PtS2 (P-3m1), +0.8% uniaxial strain along [1-100] by GFN1-xTB (tight binding) → energy relative to the unstrained structure -190.0 meV/atom, tension-positive uniaxial stress -3.162 GPa